compound & space group & method & average volume per atom [Å³/atom] \\
\hline
Ca2NiGa3Al4 & P-4m2 & vdW-DF3-opt1 & 18.6 \\